Q: What does the relaxation of a second structure type (r²SCAN+rVV10) give for half-Heusler ScPdSb?
A: The change in DFT band gap on transformation to the PbFCl-type structure is -0.33 eV and the volume difference of the PbFCl-type polymorph relative to the original structure is -5.1 %.